DFT results

Ba3CaMg4Bi8 [I4mm] was studied in DFT (r2SCAN), where its formation energy equals -0.75 eV/atom.
Within WC, LiVF4 [Cmmm, orthorhombic] (remark: without LO-TO splitting) is found to have a highest zone-center phonon of 557 cm-1.
Within HISS, Pt4Pd4Bi [I4/mmm, tetragonal] is found to have a density of states within about 0.2 eV of the Fermi level of 0.599 states/eV per atom.
A (010)-oriented surface of ordered GaP0.6As0.4 [Cm, monoclinic] (film thickness 3.9 Å) was studied in hybrid DFT (HSE06), where its electron affinity equals 3.44 eV.
A substitutional Ge impurity at the In site (GeIn) (site 4 of 4) in In4Au3SnBi [P3m1, trigonal] (substitution level 1/16) was studied in r2SCAN+SOC, where its density of states within about 0.4 eV of the Fermi level equals 0.331 states/eV per atom.
A 2D form of MoReS4 [Pm, monoclinic] (1 ML) was studied in r2SCAN+D3(BJ)-ATM, where its electron effective mass equals 1.21 m_e.
Within optB86b-vdW, SrAuAs [P-6m2, hexagonal] is found to have a density of states within about 0.4 eV of the Fermi level of 0.176 states/eV per atom.
Within PET-MAD-S 1.6 (machine-learned potential), MgGaAlSe2TeS [P1] is found to have a formation energy of -0.99 eV/atom.
A neutral Sb vacancy (next to 10 Ti) in Ti10VSb5 [C2] (32-atom cell, from the pure elements) was studied in hybrid DFT (HSE06) (remark: doubtful: it includes the strain energy of another functional's geometry), where its formation energy equals 4.22 eV.
Within hybrid DFT (HSE06), a substitutional Ga impurity at the Sn site (GaSn) in a sheet of ZrSnS4 (substitution level 1/6) is found to have a work function of 7.17 eV.
YZr5N6 [C2/m] was studied in DFT-PBEsol, where its formation energy equals -1.92 eV/atom.
Within r2SCAN+SOC, the (10-10) surface of Sc3PtGa5 [P-62m] (11.4 Å film) is found to have a density of states within about 0.2 eV of the Fermi level of 0.524 states/eV per atom.
A substitutional Hf impurity at the Zr site (HfZr) in Zr2Zn3In3 [Pmmm, orthorhombic] (substitution level 1/8) was studied in r2SCAN+SOC, where its density of states within about 0.4 eV of the Fermi level equals 0.269 states/eV per atom.
Within PET-OMat-S (machine-learned potential), a (100)-oriented surface of SrMgPd2Ga [I-4m2, tetragonal] (film thickness 8.4 Å) is found to have a surface energy of 0.76 J/m2.
Within PBE0, GeSb2Te4 [R3m] (remark: doubtful) is found to have a theoretical widest gap near the Fermi level of 1.178 eV and a theoretical gap between filled and empty levels of 1.178 eV.
A (10-10)-oriented surface of Pd3Ni3Ge2Si [P-62m, hexagonal] (film thickness 16.1 Å) was studied in DFT (r2SCAN), where its theoretical band gap equals 0.00 eV.
Within PET-OMat-S (machine-learned potential), LaYGa2 [P4/mmm, tetragonal] is found to have a lowest optical phonon at the zone centre (negative if imaginary) of 77.29 cm⁻¹.
Within hybrid DFT (HSE06), a substitutional Zn impurity at the vanadium site (Zn_V) in kagome-staircase nickel orthovanadate (substitution level 1/4) (remark: doubtful: it includes the strain energy of another functional's geometry) is found to have a substitution energy of 9.07 eV.
Within optB88-vdW, Bi substituting for W in delta-WN [P-6m2] (1 in 18) is found to have a density of states within about 0.4 eV of the Fermi level of 0.400 states/eV per atom.
Cu substituting for Ge in a sheet of Ge2AlTaO6 (1 in 6) was studied in DFT (r2SCAN), where its lattice constant a equals 4.999 Å, its height between the outermost atoms equals 4.080 Å, its mean distance from the doped site to its 3 nearest neighbours equals 1.902 Å and its change in area per atom equals 1.426 %.
A neutral missing Fe atom (VFe) in RbFeSe2 [C2/c, monoclinic] (32-site supercell) was studied in r2SCAN0 (remark: doubtful), where its theoretical widest gap near the Fermi level equals 0.850 eV.
Neutral Cu in an interstitial position (Cu_i) in Cs2SbSnH [P-1, triclinic] (30-site supercell) was studied in hybrid DFT (HSE06), where its theoretical widest gap near the Fermi level equals 0.705 eV, its theoretical gap between filled and empty levels equals 0.705 eV, its net spin moment of the cell equals 1 μB and its largest spin moment on one atom equals 0.263 μB.
Within DFT-PBEsol, a (10-10)-oriented surface of Sc3RuAl3Sn2 [P-62m, hexagonal] (film thickness 18.0 Å) is found to have a surface energy of 1.27 J/m2.
A neutral Se antisite on the Te site (SeTe) (site 5 of 6) in Zn7SeTe6 [R3m, rhombohedral] (42-site supercell) was studied in hybrid DFT (HSE06), where its theoretical widest gap near the Fermi level equals 1.742 eV and its theoretical gap between filled and empty levels equals 1.742 eV.
Within hybrid DFT (HSE06), SrCa3Au2P2 [Cm] is found to have a theoretical band gap of 0.98 eV.
Within hybrid DFT (HSE06), a substitutional In impurity at the Zn site (InZn) (site 3 of 4) in ordered Cd0.5Zn0.5S0.875Se0.125 [P3m1, trigonal] (substitution level 1/12) is found to have a theoretical widest gap near the Fermi level of 1.528 eV and a theoretical gap between filled and empty levels of 0.000 eV.
Within r2SCAN+D3(BJ), SnIr2O6 [C2/m, monoclinic] is found to have a density of 9.058 g/cm³, a mean distance to the nearest neighbour of 2.024 Å, a lattice constant a of 12.32 Å, a lattice constant b of 3.174 Å, a lattice constant c of 5.619 Å and a β of the conventional cell of 91.56 °.
Within PET-OMat-S (machine-learned potential), Ba3EuH4Cl4 [I4mm] is found to have a shear modulus (Hill average) of 17.77 GPa, a Young's modulus (Hill average) of 45.07 GPa, a highest zone-centre vibration of the computed cell of 888.3 cm⁻¹, an energy of mixing from EuHCl and BaHCl in the P4/nmm structure of 15.84 meV/atom, a Poisson's ratio (Hill average) of 0.268 and a longitudinal speed of sound in a polycrystal of 3.601 km/s.
Within rMS-RPBEl, a (100)-oriented surface of Ca2Ag3In2 [C2/m, monoclinic] (film thickness 15.3 Å) is found to have a work function of 3.16 eV.
Within SevenNet-0 (machine-learned potential), CaLa2RhS2O4 [P-1, triclinic] (remark: doubtful: the cell and its end members may not have kept one structure) is found to have an energy of mixing from CaLa2RhO6 and CaLa2RhS6 in the R-3 structure of 41.39 meV/atom.
A substitutional Tl impurity at the Cd site (TlCd) in ordered Mg0.25Cd0.25Hg0.5S [I-42m, tetragonal] (substitution level 1/8) was studied in HISS (remark: doubtful), where its net spin moment of the cell equals 1 μB.
Within DFT-PBEsol, a substitutional Au impurity at the Zn site (AuZn) in ordered Mg0.5Zn0.5SiP2 [I-4, tetragonal] (substitution level 1/5) (remark: doubtful: the moment doesn't fit the electron count, so bands are partly filled on this k-mesh) is found to have a theoretical widest gap near the Fermi level of 0.757 eV and a theoretical gap between filled and empty levels of 0.000 eV.